Relaxed structures from a DFT study of NH2 adsorbed on graphite(0001)

They can include metastable forms and reference structures, such as a clean host or a free molecule. Learned potentials proposed many of the starting structures, and made any amorphous part.

A slab (C150H2N, net moment 0.7 μB), relaxed in r2SCAN+rVV10 with the first 100 atoms held:
153
Lattice="12.2736 0 0 -6.1368 10.6293 0 0 0 24" pbc="T T F"
C 0 0 5
C 2.455 0 5
C 4.909 0 5
C 7.364 0 5
C 9.819 0 5
C 0 1.417 5
C 2.455 1.417 5
C 4.909 1.417 5
C 7.364 1.417 5
C 9.819 1.417 5
C -1.227 2.126 5
C 1.227 2.126 5
C 3.682 2.126 5
C 6.137 2.126 5
C 8.591 2.126 5
C -1.227 3.543 5
C 1.227 3.543 5
C 3.682 3.543 5
C 6.137 3.543 5
C 8.591 3.543 5
C -2.455 4.252 5
C 0 4.252 5
C 2.455 4.252 5
C 4.909 4.252 5
C 7.364 4.252 5
C -2.455 5.669 5
C 0 5.669 5
C 2.455 5.669 5
C 4.909 5.669 5
C 7.364 5.669 5
C -3.682 6.378 5
C -1.227 6.378 5
C 1.227 6.378 5
C 3.682 6.378 5
C 6.137 6.378 5
C -3.682 7.795 5
C -1.227 7.795 5
C 1.227 7.795 5
C 3.682 7.795 5
C 6.137 7.795 5
C -4.909 8.503 5
C -2.455 8.503 5
C 0 8.503 5
C 2.455 8.503 5
C 4.909 8.503 5
C -4.909 9.921 5
C -2.455 9.921 5
C 0 9.921 5
C 2.455 9.921 5
C 4.909 9.921 5
C 0 0 8.342
C 2.455 0 8.342
C 4.909 0 8.342
C 7.364 0 8.342
C 9.819 0 8.342
C 1.227 0.709 8.342
C 3.682 0.709 8.342
C 6.137 0.709 8.342
C 8.591 0.709 8.342
C 11.046 0.709 8.342
C -1.227 2.126 8.342
C 1.227 2.126 8.342
C 3.682 2.126 8.342
C 6.137 2.126 8.342
C 8.591 2.126 8.342
C 0 2.834 8.342
C 2.455 2.834 8.342
C 4.909 2.834 8.342
C 7.364 2.834 8.342
C 9.819 2.834 8.342
C -2.455 4.252 8.342
C 0 4.252 8.342
C 2.455 4.252 8.342
C 4.909 4.252 8.342
C 7.364 4.252 8.342
C -1.227 4.96 8.342
C 1.227 4.96 8.342
C 3.682 4.96 8.342
C 6.137 4.96 8.342
C 8.591 4.96 8.342
C -3.682 6.378 8.342
C -1.227 6.378 8.342
C 1.227 6.378 8.342
C 3.682 6.378 8.342
C 6.137 6.378 8.342
C -2.455 7.086 8.342
C 0 7.086 8.342
C 2.455 7.086 8.342
C 4.909 7.086 8.342
C 7.364 7.086 8.342
C -4.909 8.503 8.342
C -2.455 8.503 8.342
C 0 8.503 8.342
C 2.455 8.503 8.342
C 4.909 8.503 8.342
C -3.682 9.212 8.342
C -1.227 9.212 8.342
C 1.227 9.212 8.342
C 3.682 9.212 8.342
C 6.137 9.212 8.342
C 6.155 3.565 11.645
C 4.93 4.274 11.646
C 7.379 4.274 11.645
C 4.929 5.689 11.645
C 7.38 5.688 11.643
C 6.154 6.395 11.644
C 2.475 0.02 11.744
C 4.928 0.023 11.681
C 7.381 0.023 11.683
C 2.472 1.447 11.74
C 4.929 1.438 11.665
C 7.381 1.438 11.665
C 9.837 1.446 11.747
C 6.155 2.147 11.652
C 8.607 2.15 11.674
C 3.702 2.15 11.675
C -1.217 3.557 11.742
C 1.253 3.559 11.74
C 3.702 3.565 11.663
C 8.608 3.564 11.661
C -2.442 4.272 11.673
C 0.018 4.275 11.745
C 2.477 4.272 11.675
C -2.438 5.69 11.663
C 0.018 5.682 11.701
C 2.474 5.69 11.665
C -3.665 6.397 11.65
C -1.212 6.397 11.68
C 1.248 6.397 11.681
C 3.7 6.398 11.652
C -3.665 7.814 11.662
C -1.211 7.814 11.68
C 1.247 7.815 11.681
C 3.7 7.814 11.665
C 6.154 7.813 11.66
C -4.894 8.519 11.671
C -2.439 8.522 11.68
C 0.018 8.524 11.685
C 2.474 8.522 11.683
C 4.929 8.52 11.673
C -4.901 9.938 11.741
C -2.444 9.945 11.7
C 0.018 9.943 11.681
C 2.48 9.945 11.705
C 4.935 9.937 11.746
C 9.834 0.019 11.753
C -1.236 2.16 11.822
C 1.267 2.159 11.82
C -6.12 10.62 11.821
C 0.015 1.436 12.223
N -0.048 1.398 13.736
H 0.796 0.944 14.077
H -0.02 2.357 14.078

A slab (C150H2N, net moment 1 μB), relaxed in r2SCAN+rVV10 with the first 100 atoms held:
153
Lattice="12.2736 0 0 -6.1368 10.6293 0 0 0 24" pbc="T T F"
C 0 0 5
C 2.455 0 5
C 4.909 0 5
C 7.364 0 5
C 9.819 0 5
C 0 1.417 5
C 2.455 1.417 5
C 4.909 1.417 5
C 7.364 1.417 5
C 9.819 1.417 5
C -1.227 2.126 5
C 1.227 2.126 5
C 3.682 2.126 5
C 6.137 2.126 5
C 8.591 2.126 5
C -1.227 3.543 5
C 1.227 3.543 5
C 3.682 3.543 5
C 6.137 3.543 5
C 8.591 3.543 5
C -2.455 4.252 5
C 0 4.252 5
C 2.455 4.252 5
C 4.909 4.252 5
C 7.364 4.252 5
C -2.455 5.669 5
C 0 5.669 5
C 2.455 5.669 5
C 4.909 5.669 5
C 7.364 5.669 5
C -3.682 6.378 5
C -1.227 6.378 5
C 1.227 6.378 5
C 3.682 6.378 5
C 6.137 6.378 5
C -3.682 7.795 5
C -1.227 7.795 5
C 1.227 7.795 5
C 3.682 7.795 5
C 6.137 7.795 5
C -4.909 8.503 5
C -2.455 8.503 5
C 0 8.503 5
C 2.455 8.503 5
C 4.909 8.503 5
C -4.909 9.921 5
C -2.455 9.921 5
C 0 9.921 5
C 2.455 9.921 5
C 4.909 9.921 5
C 0 0 8.342
C 2.455 0 8.342
C 4.909 0 8.342
C 7.364 0 8.342
C 9.819 0 8.342
C 1.227 0.709 8.342
C 3.682 0.709 8.342
C 6.137 0.709 8.342
C 8.591 0.709 8.342
C 11.046 0.709 8.342
C -1.227 2.126 8.342
C 1.227 2.126 8.342
C 3.682 2.126 8.342
C 6.137 2.126 8.342
C 8.591 2.126 8.342
C 0 2.834 8.342
C 2.455 2.834 8.342
C 4.909 2.834 8.342
C 7.364 2.834 8.342
C 9.819 2.834 8.342
C -2.455 4.252 8.342
C 0 4.252 8.342
C 2.455 4.252 8.342
C 4.909 4.252 8.342
C 7.364 4.252 8.342
C -1.227 4.96 8.342
C 1.227 4.96 8.342
C 3.682 4.96 8.342
C 6.137 4.96 8.342
C 8.591 4.96 8.342
C -3.682 6.378 8.342
C -1.227 6.378 8.342
C 1.227 6.378 8.342
C 3.682 6.378 8.342
C 6.137 6.378 8.342
C -2.455 7.086 8.342
C 0 7.086 8.342
C 2.455 7.086 8.342
C 4.909 7.086 8.342
C 7.364 7.086 8.342
C -4.909 8.503 8.342
C -2.455 8.503 8.342
C 0 8.503 8.342
C 2.455 8.503 8.342
C 4.909 8.503 8.342
C -3.682 9.212 8.342
C -1.227 9.212 8.342
C 1.227 9.212 8.342
C 3.682 9.212 8.342
C 6.137 9.212 8.342
C 0.087 1.381 11.711
C 2.542 1.381 11.712
C 4.997 1.381 11.709
C 7.451 1.381 11.703
C 9.906 1.381 11.707
C -1.14 2.09 11.711
C 1.315 2.09 11.712
C 3.769 2.09 11.712
C 6.224 2.09 11.708
C 8.679 2.09 11.707
C -1.14 3.508 11.712
C 1.315 3.507 11.712
C 3.769 3.507 11.712
C 6.224 3.508 11.711
C 8.679 3.508 11.711
C -2.367 4.216 11.712
C 0.087 4.216 11.712
C 2.542 4.216 11.712
C 4.997 4.216 11.712
C 7.451 4.216 11.711
C -2.367 5.634 11.712
C 0.087 5.634 11.712
C 2.542 5.634 11.711
C 4.997 5.633 11.712
C 7.452 5.633 11.712
C -3.595 6.342 11.712
C -1.14 6.342 11.711
C 1.315 6.343 11.71
C 3.769 6.342 11.71
C 6.224 6.342 11.711
C -3.595 7.759 11.712
C -1.14 7.759 11.709
C 1.315 7.759 11.705
C 3.769 7.759 11.707
C 6.224 7.759 11.711
C -4.822 8.468 11.711
C -2.367 8.468 11.71
C 0.088 8.468 11.704
C 2.542 8.467 11.702
C 4.997 8.467 11.708
C -4.822 9.885 11.712
C -2.367 9.885 11.71
C 0.087 9.884 11.7
C 2.542 9.884 11.697
C 4.997 9.884 11.708
C -6.049 10.593 11.71
C -3.595 10.593 11.711
C -1.14 10.593 11.707
C 1.314 10.593 11.698
C 3.769 10.593 11.703
H 7.102 0.319 14.637
N 1.56 10.111 14.639
H 2.507 10.506 14.596

A slab (C150H2N, net moment 1 μB), relaxed in r2SCAN+rVV10 with the first 100 atoms held:
153
Lattice="12.2736 0 0 -6.1368 10.6293 0 0 0 24" pbc="T T F"
C 0 0 5
C 2.455 0 5
C 4.909 0 5
C 7.364 0 5
C 9.819 0 5
C 0 1.417 5
C 2.455 1.417 5
C 4.909 1.417 5
C 7.364 1.417 5
C 9.819 1.417 5
C -1.227 2.126 5
C 1.227 2.126 5
C 3.682 2.126 5
C 6.137 2.126 5
C 8.591 2.126 5
C -1.227 3.543 5
C 1.227 3.543 5
C 3.682 3.543 5
C 6.137 3.543 5
C 8.591 3.543 5
C -2.455 4.252 5
C 0 4.252 5
C 2.455 4.252 5
C 4.909 4.252 5
C 7.364 4.252 5
C -2.455 5.669 5
C 0 5.669 5
C 2.455 5.669 5
C 4.909 5.669 5
C 7.364 5.669 5
C -3.682 6.378 5
C -1.227 6.378 5
C 1.227 6.378 5
C 3.682 6.378 5
C 6.137 6.378 5
C -3.682 7.795 5
C -1.227 7.795 5
C 1.227 7.795 5
C 3.682 7.795 5
C 6.137 7.795 5
C -4.909 8.503 5
C -2.455 8.503 5
C 0 8.503 5
C 2.455 8.503 5
C 4.909 8.503 5
C -4.909 9.921 5
C -2.455 9.921 5
C 0 9.921 5
C 2.455 9.921 5
C 4.909 9.921 5
C 0 0 8.342
C 2.455 0 8.342
C 4.909 0 8.342
C 7.364 0 8.342
C 9.819 0 8.342
C 1.227 0.709 8.342
C 3.682 0.709 8.342
C 6.137 0.709 8.342
C 8.591 0.709 8.342
C 11.046 0.709 8.342
C -1.227 2.126 8.342
C 1.227 2.126 8.342
C 3.682 2.126 8.342
C 6.137 2.126 8.342
C 8.591 2.126 8.342
C 0 2.834 8.342
C 2.455 2.834 8.342
C 4.909 2.834 8.342
C 7.364 2.834 8.342
C 9.819 2.834 8.342
C -2.455 4.252 8.342
C 0 4.252 8.342
C 2.455 4.252 8.342
C 4.909 4.252 8.342
C 7.364 4.252 8.342
C -1.227 4.96 8.342
C 1.227 4.96 8.342
C 3.682 4.96 8.342
C 6.137 4.96 8.342
C 8.591 4.96 8.342
C -3.682 6.378 8.342
C -1.227 6.378 8.342
C 1.227 6.378 8.342
C 3.682 6.378 8.342
C 6.137 6.378 8.342
C -2.455 7.086 8.342
C 0 7.086 8.342
C 2.455 7.086 8.342
C 4.909 7.086 8.342
C 7.364 7.086 8.342
C -4.909 8.503 8.342
C -2.455 8.503 8.342
C 0 8.503 8.342
C 2.455 8.503 8.342
C 4.909 8.503 8.342
C -3.682 9.212 8.342
C -1.227 9.212 8.342
C 1.227 9.212 8.342
C 3.682 9.212 8.342
C 6.137 9.212 8.342
C 2.364 0.002 11.706
C 4.819 0.002 11.714
C 7.274 0.003 11.718
C 9.729 0.003 11.718
C 12.184 0.003 11.713
C -0.09 1.42 11.711
C 2.364 1.419 11.704
C 4.82 1.42 11.712
C 7.274 1.42 11.718
C 9.729 1.42 11.717
C 1.136 2.128 11.706
C 3.592 2.128 11.707
C 6.047 2.129 11.716
C 8.502 2.128 11.718
C 10.957 2.128 11.715
C -1.317 3.545 11.716
C 1.137 3.545 11.711
C 3.592 3.546 11.712
C 6.047 3.546 11.716
C 8.502 3.546 11.718
C -0.091 4.254 11.716
C 2.364 4.254 11.714
C 4.82 4.255 11.716
C 7.274 4.255 11.717
C 9.729 4.254 11.717
C -2.545 5.672 11.718
C -0.09 5.671 11.718
C 2.365 5.672 11.717
C 4.82 5.672 11.717
C 7.274 5.672 11.718
C -1.318 6.38 11.718
C 1.137 6.38 11.718
C 3.592 6.38 11.718
C 6.047 6.38 11.718
C 8.501 6.38 11.717
C -3.772 7.798 11.716
C -1.318 7.797 11.718
C 1.137 7.797 11.719
C 3.592 7.798 11.719
C 6.047 7.798 11.717
C -2.545 8.506 11.716
C -0.09 8.506 11.718
C 2.365 8.506 11.719
C 4.82 8.506 11.718
C 7.274 8.506 11.715
C -5 9.923 11.711
C -2.546 9.923 11.712
C -0.09 9.923 11.717
C 2.365 9.923 11.719
C 4.82 9.924 11.717
H 3.134 0.944 14.587
N 2.177 1.317 14.639
H 2.33 2.332 14.591

A slab (C150H2N, net moment 0.8 μB), relaxed in r2SCAN+rVV10 with the first 100 atoms held:
153
Lattice="12.2736 0 0 -6.1368 10.6293 0 0 0 24" pbc="T T F"
C 0 0 5
C 2.455 0 5
C 4.909 0 5
C 7.364 0 5
C 9.819 0 5
C 0 1.417 5
C 2.455 1.417 5
C 4.909 1.417 5
C 7.364 1.417 5
C 9.819 1.417 5
C -1.227 2.126 5
C 1.227 2.126 5
C 3.682 2.126 5
C 6.137 2.126 5
C 8.591 2.126 5
C -1.227 3.543 5
C 1.227 3.543 5
C 3.682 3.543 5
C 6.137 3.543 5
C 8.591 3.543 5
C -2.455 4.252 5
C 0 4.252 5
C 2.455 4.252 5
C 4.909 4.252 5
C 7.364 4.252 5
C -2.455 5.669 5
C 0 5.669 5
C 2.455 5.669 5
C 4.909 5.669 5
C 7.364 5.669 5
C -3.682 6.378 5
C -1.227 6.378 5
C 1.227 6.378 5
C 3.682 6.378 5
C 6.137 6.378 5
C -3.682 7.795 5
C -1.227 7.795 5
C 1.227 7.795 5
C 3.682 7.795 5
C 6.137 7.795 5
C -4.909 8.503 5
C -2.455 8.503 5
C 0 8.503 5
C 2.455 8.503 5
C 4.909 8.503 5
C -4.909 9.921 5
C -2.455 9.921 5
C 0 9.921 5
C 2.455 9.921 5
C 4.909 9.921 5
C 0 0 8.342
C 2.455 0 8.342
C 4.909 0 8.342
C 7.364 0 8.342
C 9.819 0 8.342
C 1.227 0.709 8.342
C 3.682 0.709 8.342
C 6.137 0.709 8.342
C 8.591 0.709 8.342
C 11.046 0.709 8.342
C -1.227 2.126 8.342
C 1.227 2.126 8.342
C 3.682 2.126 8.342
C 6.137 2.126 8.342
C 8.591 2.126 8.342
C 0 2.834 8.342
C 2.455 2.834 8.342
C 4.909 2.834 8.342
C 7.364 2.834 8.342
C 9.819 2.834 8.342
C -2.455 4.252 8.342
C 0 4.252 8.342
C 2.455 4.252 8.342
C 4.909 4.252 8.342
C 7.364 4.252 8.342
C -1.227 4.96 8.342
C 1.227 4.96 8.342
C 3.682 4.96 8.342
C 6.137 4.96 8.342
C 8.591 4.96 8.342
C -3.682 6.378 8.342
C -1.227 6.378 8.342
C 1.227 6.378 8.342
C 3.682 6.378 8.342
C 6.137 6.378 8.342
C -2.455 7.086 8.342
C 0 7.086 8.342
C 2.455 7.086 8.342
C 4.909 7.086 8.342
C 7.364 7.086 8.342
C -4.909 8.503 8.342
C -2.455 8.503 8.342
C 0 8.503 8.342
C 2.455 8.503 8.342
C 4.909 8.503 8.342
C -3.682 9.212 8.342
C -1.227 9.212 8.342
C 1.227 9.212 8.342
C 3.682 9.212 8.342
C 6.137 9.212 8.342
C 4.875 1.332 11.702
C 7.329 1.332 11.7
C 3.64 2.039 11.724
C 6.102 2.041 11.699
C 8.563 2.039 11.719
C -1.26 3.464 11.692
C 1.191 3.464 11.693
C 3.645 3.462 11.702
C 6.102 3.46 11.703
C 8.558 3.462 11.699
C -0.035 4.171 11.68
C 2.42 4.17 11.684
C 4.873 4.169 11.699
C 7.331 4.17 11.698
C 9.784 4.17 11.682
C -2.489 5.586 11.67
C -0.035 5.589 11.665
C 2.419 5.586 11.672
C 4.872 5.587 11.7
C 7.332 5.587 11.699
C -1.261 6.295 11.664
C 1.191 6.295 11.665
C 3.646 6.294 11.684
C 6.102 6.302 11.72
C 8.558 6.294 11.682
C -3.712 7.712 11.693
C -1.26 7.71 11.666
C 1.19 7.71 11.667
C 3.642 7.712 11.696
C -2.488 8.419 11.681
C -0.035 8.418 11.665
C 2.417 8.419 11.684
C -2.487 9.834 11.694
C -0.035 9.837 11.672
C 2.417 9.834 11.696
C -1.261 10.546 11.684
C 1.191 10.545 11.684
C 2.422 1.335 11.773
C 9.782 1.335 11.765
C -0.034 1.363 11.842
C 1.185 2.047 11.766
C 11.021 2.046 11.762
C 6.101 7.709 11.766
C 4.866 8.425 11.761
C 7.337 8.427 11.763
C -4.918 9.824 11.844
C 4.853 9.825 11.841
C -3.717 10.537 11.767
C 3.647 10.537 11.761
C 6.105 10.548 12.244
N -6.107 10.585 13.758
H 11.458 0.411 14.098
H 6.136 9.627 14.1

A slab (C150H2N, net moment 1 μB), relaxed in r2SCAN+rVV10 with the first 100 atoms held:
153
Lattice="12.2736 0 0 -6.1368 10.6293 0 0 0 24" pbc="T T F"
C 0 0 5
C 2.455 0 5
C 4.909 0 5
C 7.364 0 5
C 9.819 0 5
C 0 1.417 5
C 2.455 1.417 5
C 4.909 1.417 5
C 7.364 1.417 5
C 9.819 1.417 5
C -1.227 2.126 5
C 1.227 2.126 5
C 3.682 2.126 5
C 6.137 2.126 5
C 8.591 2.126 5
C -1.227 3.543 5
C 1.227 3.543 5
C 3.682 3.543 5
C 6.137 3.543 5
C 8.591 3.543 5
C -2.455 4.252 5
C 0 4.252 5
C 2.455 4.252 5
C 4.909 4.252 5
C 7.364 4.252 5
C -2.455 5.669 5
C 0 5.669 5
C 2.455 5.669 5
C 4.909 5.669 5
C 7.364 5.669 5
C -3.682 6.378 5
C -1.227 6.378 5
C 1.227 6.378 5
C 3.682 6.378 5
C 6.137 6.378 5
C -3.682 7.795 5
C -1.227 7.795 5
C 1.227 7.795 5
C 3.682 7.795 5
C 6.137 7.795 5
C -4.909 8.503 5
C -2.455 8.503 5
C 0 8.503 5
C 2.455 8.503 5
C 4.909 8.503 5
C -4.909 9.921 5
C -2.455 9.921 5
C 0 9.921 5
C 2.455 9.921 5
C 4.909 9.921 5
C 0 0 8.342
C 2.455 0 8.342
C 4.909 0 8.342
C 7.364 0 8.342
C 9.819 0 8.342
C 1.227 0.709 8.342
C 3.682 0.709 8.342
C 6.137 0.709 8.342
C 8.591 0.709 8.342
C 11.046 0.709 8.342
C -1.227 2.126 8.342
C 1.227 2.126 8.342
C 3.682 2.126 8.342
C 6.137 2.126 8.342
C 8.591 2.126 8.342
C 0 2.834 8.342
C 2.455 2.834 8.342
C 4.909 2.834 8.342
C 7.364 2.834 8.342
C 9.819 2.834 8.342
C -2.455 4.252 8.342
C 0 4.252 8.342
C 2.455 4.252 8.342
C 4.909 4.252 8.342
C 7.364 4.252 8.342
C -1.227 4.96 8.342
C 1.227 4.96 8.342
C 3.682 4.96 8.342
C 6.137 4.96 8.342
C 8.591 4.96 8.342
C -3.682 6.378 8.342
C -1.227 6.378 8.342
C 1.227 6.378 8.342
C 3.682 6.378 8.342
C 6.137 6.378 8.342
C -2.455 7.086 8.342
C 0 7.086 8.342
C 2.455 7.086 8.342
C 4.909 7.086 8.342
C 7.364 7.086 8.342
C -4.909 8.503 8.342
C -2.455 8.503 8.342
C 0 8.503 8.342
C 2.455 8.503 8.342
C 4.909 8.503 8.342
C -3.682 9.212 8.342
C -1.227 9.212 8.342
C 1.227 9.212 8.342
C 3.682 9.212 8.342
C 6.137 9.212 8.342
C 0.124 1.327 11.713
C 2.579 1.327 11.713
C 5.034 1.327 11.71
C 7.488 1.326 11.711
C 9.942 1.326 11.713
C -1.104 2.035 11.713
C 1.351 2.035 11.713
C 3.806 2.035 11.712
C 6.261 2.035 11.711
C 8.715 2.035 11.713
C -1.104 3.452 11.712
C 1.351 3.452 11.712
C 3.806 3.452 11.713
C 6.261 3.452 11.712
C 8.715 3.452 11.713
C -2.331 4.161 11.711
C 0.124 4.161 11.711
C 2.579 4.161 11.712
C 5.033 4.161 11.713
C 7.488 4.161 11.712
C -2.331 5.578 11.709
C 0.124 5.578 11.708
C 2.579 5.578 11.711
C 5.033 5.578 11.713
C 7.488 5.578 11.712
C -3.559 6.287 11.71
C -1.104 6.287 11.704
C 1.351 6.288 11.706
C 3.806 6.287 11.711
C 6.26 6.287 11.712
C -3.559 7.704 11.709
C -1.104 7.704 11.699
C 1.352 7.705 11.702
C 3.806 7.704 11.711
C 6.26 7.704 11.713
C -4.786 8.413 11.712
C -2.331 8.413 11.705
C 0.124 8.414 11.699
C 2.578 8.413 11.708
C 5.033 8.413 11.713
C -4.786 9.83 11.712
C -2.331 9.83 11.708
C 0.124 9.831 11.702
C 2.578 9.83 11.71
C 5.033 9.83 11.713
C -6.013 10.539 11.713
C -3.558 10.539 11.711
C -1.103 10.539 11.706
C 1.351 10.539 11.707
C 3.805 10.538 11.713
H 0.15 7.338 14.541
H -0.99 8.464 14.597
N 0.029 8.351 14.659
